DFT results

| Compound | Symmetry | System | Functional | Remark | Result |
|---|---|---|---|---|---|
| Ca₃Zn₂Ge₄ (010) | #12 | film 4.2 angstroms in thickness | PBEsol | - | work function 3.30 eV |
| InAl₅Sb₆ | #6 | tin atom occupying an antimony lattice site (SnSb) (site 6 of 6), 1 out of 12 | r2SCAN | - | substitution energy 1.28 eV |
| GeSiC₃ | #8 | neutral silicon on the germanium site (SiGe) (4-fold site), supercell of 30 atoms | LAK | - | density of states within about 0.4 eV of the Fermi level 0.104 states/eV per atom |
| NaSe₂ (sodium tetraselenide) | #122 | - | vdW-DF-cx | - | theoretical widest gap near the Fermi level 1.234 eV; theoretical gap between filled and empty levels 1.234 eV |
| HfVS₂TeSe | - | 2D sheet | rVV10 | - | density of states within about 0.4 eV of the Fermi level 0.557 states/eV per atom; spin polarisation near the Fermi level 69.79 %; largest spin moment on one atom 1.270 μB |
| La₆In₂Sb | - | (10-10)-oriented film, around 8 Å in thickness, indices relative to the ordered structure's axes, outermost In exchanged for Zn | HSE06 | - | work function 2.84 eV |
| Hf3Zr4TiN8 | R-3m | S substituting for N (next to 3 Hf and 3 Zr), 1 in 16 | HSE06 | - | density of states within about 0.4 eV of the Fermi level 0.289 states/eV per atom |
| HgZnTe₂ (100) | #31 | film 4.4 angstroms in thickness | PBEsol | - | ionization potential 5.20 eV |
| SrCaLa₂Ag₂Te₆ | #6 | - | r2SCAN | - | mean distance from Ca to its 6 nearest neighbours 3.200 Å; mean distance from Sr to its 6 nearest neighbours 3.281 Å |
| PdAgSn4 | P4/mmm | (101) surface, 3.8 Å film | HISS | doubtful | work function 4.39 eV |
| Hf2Ni2GaBi | I-42d | (100) surface, 8.5 Å film | r²SCAN-L | - | theoretical band gap 0.00 eV |
| MgCd6Se3Te4 | R3m | neutral Te vacancy (site 1 of 4), 42-atom cell | LDA | - | theoretical widest gap near the Fermi level 0.339 eV; theoretical gap between filled and empty levels 0.339 eV |
| Nb8Au | I4/mmm | (100) surface, 4.8 Å film | HSE06 | - | work function 3.58 eV |
| SrMn₂Sb₂ | #164 | germanium atom occupying an antimony lattice site (GeSb), 1 out of 12 | r2SCAN | - | lattice constant a 4.540 Å; lattice constant c 7.779 Å; mean distance from the doped site to its 4 nearest neighbours 2.596 Å; change in volume per atom -1.762 % |
| In4Ga3P7 | R3m | Si substituting for P (site 7 of 7), 1 in 21 | HSE06 | - | theoretical widest gap near the Fermi level 0.944 eV; theoretical gap between filled and empty levels 0.000 eV |
| Ba2TiO4 | P21/c | Rh substituting for Ti, 1 in 4 | SCAN0 | - | theoretical gap between filled and empty levels 3.158 eV; net spin moment of the cell 1 μB; largest spin moment on one atom 0.591 μB |
| AuCu₃ | #47 | - | HSE06 | - | density of states within about 0.4 eV of the Fermi level 0.233 states/eV per atom |
| Hf₄AlP | #97 | niobium atom occupying a hafnium lattice site (NbHf), 1 out of 16 | HSE06 | doubtful: it includes the strain energy of another functional's geometry | substitution energy 0.20 eV |
| Nb2WMo4 | Fmm2 | (100) surface, 6.3 Å film | HSE06 | - | density of states within about 0.2 eV of the Fermi level 0.773 states/eV per atom |
| AuGa₅Te₈ | #5 | antimony atom occupying a tellurium lattice site (SbTe) (site 2 of 4), 1 out of 16 | r²SCAN+SOC | doubtful: it includes the strain energy of another functional's geometry | substitution energy 0.96 eV |
| CaTiF₅ | #15 | sulfur atom occupying a fluorine lattice site (SF) (site 1 of 3), 1 out of 20 | r2SCAN | - | theoretical widest gap near the Fermi level 2.183 eV; theoretical gap between filled and empty levels 0.392 eV |
| Ge₃C (010) | #44 | film 11.8 angstroms in thickness | HSE06 | doubtful | work function 4.68 eV |
| Mg₄ZnSTe₃Se | #1 | - | SCAN0 | - | onset of strong absorption (10 per μm) 4.769 eV; reflectance at 589 nm 14.53 %; refractive index at 589 nm 2.232; extinction coefficient at 589 nm 0.000; refractive index at 193 nm 3.150; extinction coefficient at 193 nm 1.701 |
| Pt3Al | P4/mbm | - | LDA | - | density of states within about 0.4 eV of the Fermi level 0.533 states/eV per atom |